Simulation summary

Calculations on delafossite CuAlO$_{2}$ in R$\bar{3}$m, rhombohedral (-2% biaxial strain in the (11-20) plane) with r²SCAN yield a softest optical mode frequency at q = 0 (negative if unstable) of 149.1 1/cm, a direction-averaged lattice contribution to the thermal conductivity at 300 K of 73.29 W m⁻¹ K⁻¹, a κ$_{L}$ (⊥ c, 300 K) of 66.83 W m⁻¹ K⁻¹, a lattice thermal conductivity parallel to c (300 K) of 86.22 W m⁻¹ K⁻¹ and an average lattice thermal conductivity of the isotopically pure crystal at 300 K of 74.64 W m⁻¹ K⁻¹. Experimentally, unstrained CuAlO2 (delafossite, R-3m) has a thermal conductivity of 3.5 W/(m K) (298 K) and a thermal conductivity of 3.5 W/(m K) (298 K, bulk material). Calculations on rhombohedral Au1 Ga1 Ni1 Sr1 in R3m, rhombohedral with r2SCAN+rVV10 yield a formation energy per atom of -0.45 eV atom⁻¹.